According to MACE-MPA-0+D3(BJ) (machine-learned potential), SnGeSe4 (space group C2/c) has a bulk modulus of 28 GPa.